HSE06+BSE run on WAlO4 (P-3m1) finished: binding energy of the lowest zero-momentum exciton = 0.913 eV, optical gap (lowest bright exciton) = 3.628 eV, BSE refractive index at 589 nm = 2.106
r2SCAN run on SrAuP (Pmmm) finished: average DOS within approximately ±0.4 eV of the Fermi level = 0.218 states/eV per atom
HSE06 run on HfZrSn2S8 (I-4m2), (100) surface plane, 4.2 Å thick finished: theoretical E_g^dir = 2.421 eV
MACE-MPA-0+D3(BJ) (machine-learned potential) run on baddeleyite-type TiO2, Ti-site Cu (Cu_Ti), 1 of 8 replaced finished: energy of substitution = 9.16 eV
LDA run on MgVO3 (Cmcm), Mg-site Ge (Ge_Mg), 1 of 8 replaced finished: total magnetic moment per cell = 8 μ_B, maximum atom-resolved spin moment = 1.141 μ_B
r²SCAN+D3(BJ) run on beta-BiI, I-site Se (Se_I) (site 2 of 2), 1 of 12 replaced (remark: doubtful) finished: energy of substitution = 0.95 eV
PBEsol run on AgBC4N4 (P-43m) finished: median energy of optical transitions = 7.554 eV
PBEsol run on TaV5Ni2 (P-4m2) finished: mean atomic volume = 12.9 Å³/atom
optB88-vdW run on SnCoGe (F-43m), (110) surface plane, 6.2 Å thick finished: work function φ = 4.49 eV
PBEsol run on SrLaCu2Sb2 (P-3m1), (11-20) surface plane, 8.8 Å thick finished: average DOS within approximately ±0.2 eV of the Fermi level = 0.413 states/eV per atom
LDA run on Fe3Co4NiB4 (Amm2), Co-site Cu (Cu_Co) (next to 4 B, 2 Co and 9 Fe), 1 of 12 replaced (remark: doubtful: it includes the strain energy of another functional's geometry) finished: energy of substitution = 0.96 eV
LDA run on HfCrSi (Pnma), Hf-site Ta (Ta_Hf), 1 of 8 replaced finished: average DOS within approximately ±0.4 eV of the Fermi level = 0.773 states/eV per atom
PBEsol+DMFT run on NiTe (I4/m), (100) surface plane, 9.0 Å thick finished: largest screened d-shell local moment in the paramagnetic phase = 0.145 μ_B, highest instantaneous on-site magnetic moment of the d electrons = 0.991 μ_B, m*/m_band = 1.358
vdW-DF run on Ti2Co3Ni4Al5 (P4mm), Ni-site Li (Li_Ni) (site 3 of 4), 12.5% Li doping finished: average DOS within approximately ±0.4 eV of the Fermi level = 0.675 states/eV per atom
LDA run on MgRhIn2 (Cmcm), (001) surface plane, 12.6 Å thick finished: theoretical VBM–CBM gap = 0.00 eV
r2SCAN run on TaRh2 (I41/amd), (001) surface plane, 17.9 Å thick finished: surface energy per unit area = 2.80 J/m^2
HSE06+D3 run on Sb4STe5 (C2/m) finished: theoretical VBM–CBM gap = 0.26 eV
HSE06 run on LuCuSi (P63/mmc), Lu-site Ca (Ca_Lu), 1 of 8 replaced finished: average DOS within approximately ±0.4 eV of the Fermi level = 0.169 states/eV per atom
r2SCAN run on Ta2W2MoS10, neutral Ta antisite on the W site (Ta_W) (site 1 of 2) in a sheet, simulation box of 30 atoms finished: work function φ = 5.88 eV
MACE-MPA-0 (machine-learned potential) run on Hf2ZnN (R-3m), (11-20) surface plane, 8.0 Å thick finished: surface energy per unit area = 1.75 J/m^2
HSE06 run on Ir2NiO6 (P42/mnm) finished: average DOS within approximately ±0.4 eV of the Fermi level = 0.264 states/eV per atom, spin polarization P close to the Fermi level = 44.51 %, maximum atom-resolved spin moment = 1.679 μ_B
optB88-vdW run on Zr3S3Se2Te (P3m1) (remark: doubtful: it includes the strain energy of another functional's geometry) finished: heat of formation = -1.55 eV per atom
TASK run on AuNi5Te8 (I-4m2), neutral vacant Te site (Va_Te) (next to 4 Ni), simulation box of 28 atoms finished: average DOS within approximately ±0.4 eV of the Fermi level = 0.536 states/eV per atom
PBEsol run on Na2PdH6 (Fm-3m), (111) surface plane, 4.2 Å thick finished: theoretical E_g^dir = 3.806 eV